| formula | space group | theory | remark | enthalpy of mixing ΔH_mix from the Immm end members K2TlI3 and Rb2TlI3 [meV atom⁻¹] |
|---|---|---|---|---|
| KRb3Tl2I6 | C2 | hybrid DFT (HSE06) | doubtful: it includes the strain energy of another functional's geometry | 0.736 |